compound	case	method	remark	residual broken-bond count in the slab
bare W(100)	one impact of a neutral 25 eV He atom, incident along the normal, on a line that passes 0.35 Å from W 1.5 Å below the top and 1.87 Å from W 3.1 Å below the top, slab at 0 K	r2SCAN molecular dynamics	not checked against measurements; one trajectory, not a mean	0.00
GaN(0001), with three Cl for every four top Ga atoms	one impact of a neutral 25 eV Ne atom, incident along the normal, on a line that passes 1.42 Å from Cl 1.8 Å above the top and 0.16 Å from Ga 0.1 Å below the top, slab at 0 K	r2SCAN molecular dynamics	not checked against measurements; one trajectory, not a mean	0.00
monolayer of MoS2	one impact of a neutral 25 eV He atom, incident along the normal, aimed at a point 0.1 Å from the highest Mo atom, on a line that passes 1.77 Å from S at the top and 1.80 Å from S at the top, slab at 0 K	r2SCAN molecular dynamics	not checked against measurements; one trajectory, not a mean	0.00
dimerized Si(100) (2×1) with a single Cl chemisorbed on every dimer atom	one impact of a neutral 25 eV H atom, incident along the normal, on a line that passes 1.91 Å from Si 1.2 Å below the top and 0.14 Å from Si 2.5 Å below the top, slab at 0 K	r2SCAN molecular dynamics	not checked against measurements; the pseudopotentials make the closest collision's repulsion too low; one trajectory, not a mean	0.00
pristine molybdenum (110) surface	one impact of a neutral 25 eV Ar atom, incident along the normal, on a line that passes 0.87 Å from Mo at the top and 0.84 Å from Mo 2.1 Å below the top, slab at 0 K	r2SCAN molecular dynamics	not checked against measurements; one trajectory, not a mean	0.00
pristine platinum (111) surface	one impact of a neutral 14.3 eV Xe atom, incident at 45° from the normal, on a line that passes 0.89 Å from Pt at the top and 1.11 Å from Pt at the top, slab at 0 K	r2SCAN molecular dynamics	not checked against measurements; one trajectory, not a mean	0.00
graphite(0001) surface	one impact of a neutral 14 eV Ar atom, incident at 60° from the normal, on a line that passes 1.79 Å from C at the top and 1.37 Å from C at the top, slab at 0 K	PBEsol molecular dynamics	not checked against measurements; one trajectory, not a mean	0.00
bare Si0.5Ge0.5(100), with buckled dimers (p(2×2))	one impact of a neutral 50 eV Ar atom, incident at 75° from the normal, on a line that passes 1.98 Å from Ge at the top and 1.95 Å from Si 0.9 Å below the top, slab at 0 K	r2SCAN molecular dynamics	not checked against measurements; one trajectory, not a mean	0.00